Computed values

Task: estimate the PBEsol result for fluorine replacing carbon (F_C) in 4H-SiC (4H polytype, hexagonal (h) C site, charge +1, F relaxed off the site) (remark: from a small supercell, whose images affect the defect strongly; rough, as an atom is too loosely held to be harmonic).
Answer: smallest eigenvalue of the on-site force-constant matrix of F 1.6 eV/Å², on-site IFC of F (intermediate axis) 5.8 eV/Å² and F self-force constant along the stiffest principal axis 9.7 eV/Å²

Q: What does r²SCAN give for fluorine replacing oxygen (F_O) in wurtzite ZnO [P6₃mc, hexagonal] (charge +1)?
A: The smallest eigenvalue of the on-site force-constant matrix of F is 4.1 eV/Å², the on-site IFC of F (intermediate axis) is 4.4 eV/Å² and the F self-force constant along the stiffest principal axis is 4.4 eV/Å².